{"compound": "CoNi₂Si₆ (cobalt nickel silicide)", "space_group": "P3̄m1", "method": "DFT-PBEsol", "lattice constant a [Å]": 3.766, "c [Å]": 9.323}
{"compound": "MgCdSn2P4", "space_group": "I-4", "system": "Ag substituting for Cd, 1 in 4", "method": "DFT-PBEsol", "lattice constant a [Å]": 5.851, "c [Å]": 11.56, "⟨dNN⟩ (dopant site, 4-fold coordination) [Å]": 2.464, "volume change per atom [%]": -0.807}